First-principles data

monoclinic strontium calcium indium arsenide Sr2CaIn2As4 (space group C2/m) by MS1 (remark: doubtful: it includes the strain energy of another functional's geometry) => E_mix (ref. Sr3In2As4 and Ca3In2As4, both C2/m) -3.226 meV/atom